Computed values

Q: What does DFT-r2SCAN give for S_As at the As core of the Lomer edge dislocation in gallium(III) arsenide (F-43m) (Burgers vector 1/2⟨110⟩, line along ⟨110⟩, glide plane (001), core structure: 5/7 ring, one defect per 16.0 Å of line) (remark: the crystal between the cell's cores is strongly sheared)?
A: The shortest bond length of S at the dislocation core in the +1 charge state is 2.34 Å, the Löwdin charge on S at the dislocation core in charge state +1 is -0.05 e, the lowest-energy site to core center distance (q = +1) is 4.3 Å and the Voronoi excess volume, before segregation, of its most favourable core site at charge +1 is -10.4 %.

Q: What does DFT-PBEsol give for substitutional S (Mo site) at the 1/2⟨111⟩ dislocation of edge character in molybdenum (Im-3m) (b = 1/2⟨111⟩, ξ ∥ ⟨112⟩, (110) glide plane, defect repeated periodically every 7.7 Å along the line)?
A: The shortest bond length of S at the dislocation core is 2.33 Å, the Löwdin charge on S at the dislocation core is 0.04 e, the distance from the dislocation core center to the most stable site is 0.3 Å and the percentage excess in Voronoi volume at its preferred site in the pristine core is -3.3 %.

Task: estimate the DFT-r2SCAN result for sulfur interstitial at the 90° Shockley partial in silicon (Fd-3m) (Burgers vector 1/6⟨112⟩, line along ⟨110⟩, glide plane (111), core structure: glide set, with the double-period reconstruction, one defect per 15.4 Å of line).
Answer: d_min(S–X) in bulk, X = any neighboring atom, charge state 0 2.1 Å, Löwdin atomic charge on S in the bulk (q = 0) -0.22 e and relaxation volume Ω_rel in the bulk for charge state 0 18.8 Å3